{"compound": "monoclinic hafnia", "space_group": "P2_1/c, no. 14", "system": "Sr-vacancy pair (SrHf–VO), O site (3 × Hf, 2.04–2.14 Å), q = 0", "method": "r²SCAN", "remark": "such values missed their lab check", "initial-state O 1s core-level binding energy shift relative to the pristine crystal for an atom 3.0 Å from the defect center (2nd highest value among 3 inequivalent site types at that distance) [eV]": 0.32, "initial-state ΔE_B(O 1s), defective minus perfect crystal, for a single atom 3.0 Å from the defect centre (highest signed value of 3 site types there) [eV]": 0.64, "O 1s initial-state CLS (binding-energy scale, perfect-crystal reference) of one atom at a distance of 3.2 Å from the defect centre [eV]": 0.09, "initial-state E_B(defective) − E_B(pristine) for O 1s, averaged over 2 atoms 3.3 Å from the defect center [eV]": -0.53, "O 1s initial-state CLS (binding-energy scale, perfect-crystal reference) of one atom at a distance of 4.0 Å from the defect centre [eV]": 0.10, "O 1s initial-state CLS (binding-energy scale, perfect-crystal reference) of one atom at a distance of 5.0 Å from the defect centre [eV]": 0.57}